DFT results

r2SCAN+U run on MgFeV(P2O7)2 [P1] finished: Curie temperature T_C = 8.8 K, mean-field ordering temperature = 13 K, Weiss temperature θ_W = -12 K, spin-wave bandwidth = 4.0 meV, spin wave stiffness D = 18 meV Å², A_exch = 0.08 pJ/m
r2SCAN+rVV10 run on Cr2USe6 [C2/m] finished: average volume per atom = 23.8 A^3/atom